According to DFT-HSE06, a Si dangling bond (backed by two Si and one O) near the interface of SiO2 on Si(001) (model 3) (0.7 Å into the Si from interface 2, total charge +1, reaction: Si-H + H on an anion → bare Si + H2) (remark: one path at one site in one model; the H2 is bound to the site; this method missed its lab check) has a forward barrier of 0.21 eV, a reverse barrier of 0.06 eV and a reaction energy (final less initial state) of 0.15 eV.